| Compound | Case | Method | Remark | Principal ⁹¹Zr hyperfine value (smallest in size) [MHz] | Principal ⁹¹Zr hyperfine value (middle in size) [MHz] | Principal ⁹¹Zr hyperfine value (largest in size) [MHz] |
|---|---|---|---|---|---|---|
| m-zirconium(IV) oxide | chlorine–silicon defect pair (Cl_O–Si_Zr), charge 0, spin 1/2, on the O site with 3 Zr at a mean 2.09 Å, about C1 symmetry, nucleus: Zr with 7 O at 2.07 to 2.27 Å, 3.18 Å from the atom with the most spin | DFT-HSE06 | hardly checked against measurements for such a metal; this charge is never the stable one; much of the isotropic part may be the PAW potential's error; the isotropic part is numerically unsure by about 3 MHz; the orbital term is left out, and may be large; the isotropic part lacks core polarization | 18.0 | 36.4 | 42.9 |